Simulation summary

Task: estimate the LAK on r2SCAN+rVV10 geometries result for 2H-WSe2 (P63/mmc) with Fe on 4.17% of the W sites (6.7×10²⁰ cm⁻³) (bulk layered crystal, periodic array of neutral dopants, at the undoped r2SCAN+rVV10 lattice, site symmetry -6m2, no spin-orbit coupling) (remark: not checked against measurements; another form is close in energy, and other methods may prefer it; the valence band edge is ill-defined).
Answer: mean energy of the lowest minority-spin Fe d level in the conduction band above the valence band edge 1.53 eV, bottom of the lowest minority-spin Fe d level in the conduction band, above the valence band edge 1.33 eV, top of the lowest spin-minority Fe d-derived band in the CB, measured from the VBM 1.73 eV, filling of the lowest minority-spin iron d level in the conduction band 0.0 % and localization on Fe of the lowest minority-spin Fe d level in the CB 49 %